Calculated properties

* TaNb3Mo2 (P-3m1): DFT (PBE) density of states within about 0.2 eV of the Fermi level 0.838 states/eV per atom
* Cd$_3$PBi (Cmme), at 1 GPa: DFT (PBE) (remark: doubtful) density of states within about 0.2 eV of the Fermi level 0.317 states/eV per atom
* In$_2$MgLi (F$\bar{4}$3m), at 3 GPa: DFT (PBEsol) density of states within about 0.2 eV of the Fermi level 0.471 states/eV per atom, mean Fermi velocity 9.111 10⁵ m/s
* ZnAc$_2$Ge (Fm$\bar{3}$m), on the lattice of Ac2ZnSn: DFT (PBEsol) density of states within about 0.2 eV of the Fermi level 0.971 states/eV per atom, mean Fermi velocity 3.631 10⁵ m/s, shear modulus (Hill average) 17.43 GPa, Young's modulus (Hill average) 44.89 GPa, elastic constant C11 55.54 GPa, elastic constant C12 24.97 GPa
* PtFeB$_2$ (Imma): DFT (PBEsol) density of states within about 0.2 eV of the Fermi level 0.544 states/eV per atom, spin polarisation near the Fermi level -51.11 %, largest spin moment on one atom 0.759 μB
* MoTa (Cmmm): rev-vdW-DF2 density of states within about 0.2 eV of the Fermi level 0.686 states/eV per atom, mean Fermi velocity 6.851 10⁵ m/s
* GaAlNAs (Pmm2): DFT (PBE) density of states within about 0.2 eV of the Fermi level 0.171 states/eV per atom, mean Fermi velocity 4.879 10⁵ m/s, Drude plasma energy (mean over directions) 2.832 eV, resistivity times mean free path, ρλ (mean over directions) 32.51 10⁻¹⁶ Ω m²
* Nb$_2$CGe MAX phase (P6$_3$/mmc): vdW-DF-cx density of states within about 0.2 eV of the Fermi level 0.376 states/eV per atom